Calculated properties

Calculations on Ni<sub>6</sub>Ti<sub>4</sub>ScMg in I4/mmm (uniaxial strain ε = -2.4% along [110]) with DFT-PBEsol yield a calculated energy gap of 0.0 eV.

With MS1, we obtain for Al<sub>2</sub>CoSO<sub>8</sub> in Cmmm a calculated energy gap of 0.3 eV.

Calculations on BeCdSeTe in R3m with PBE0 yield a calculated energy gap of 1.9 eV.

With DFT-PBEsol, we obtain for K<sub>2</sub>RbTlCl<sub>4</sub> in P2/m a calculated energy gap of 4.0 eV.

With DFT-HSE06, we obtain for BiIrPb<sub>2</sub>O<sub>6</sub> in R-3 (remark: doubtful: a missing or small moment may come from starting with too little spin, or none) a calculated energy gap of 0.0 eV.

With PBEsol+SOC, we obtain for In<sub>2</sub>Ca in P6<sub>3</sub>/mmc (under biaxial strain of +4.5% in the (11-20) plane) a calculated energy gap of 0.0 eV.

Experiment gives HfO2 (phase not stated) a band gap of 5.6 eV. With DFT-r2SCAN, we obtain for o-hafnium(IV) oxide in Pca2<sub>1</sub> a calculated energy gap of 4.9 eV.

With DFT-HSE06, we obtain for AlGa<sub>3</sub>In<sub>2</sub>As<sub>6</sub> in P1 a calculated energy gap of 1.1 eV.